- clean Si(001)-2×1, calculated in a cell of four dimers, neutral Pb atom on Si's site, lateral cell area of 1.18 nm²: HSE06-D3(BJ)//r2SCAN+rVV10 (remark: r2SCAN+rVV10 missed its lab check) segregation energy from layer 9 to layer 6, negative if favorable -0.03 eV